First-principles data

clean (0001) surface of Ti, reaction TiCl4 → TiCl3* + Cl* (dissociative adsorption), 1.19 nm² cell by r²SCAN+rVV10 (remark: other bonds change too; r2SCAN+rVV10's magnetism here may be an artefact) => TS bond length of the Ti–Cl bond that is cleaved 2.61 Å, lower bound on the imaginary mode frequency at the first-order saddle point 56 cm-1